Task: estimate the r2SCAN+rVV10 result for Ba2TiSi2O8 (110) [P4bm] with an AlGaN2 (010) [Pmc2_1] [wurtzite (10-10)] overlayer.
Answer: work of separation 1.48 J/m², shortest distance across 1.87 Å and interface dipole 0.135 eV

Task: estimate the HSE06 + SOC result for the interface of Si1−xGex (x = 0.53125) with Si1−xGex (x = 0.84375), strained to Si0.28125Ge0.71875 (001).
Answer: electron barrier from the first layer into the second 0.289 eV, hole barrier from the first layer into the second -0.248 eV, theoretical first layer's gap 0.858 eV and theoretical second layer's gap 0.898 eV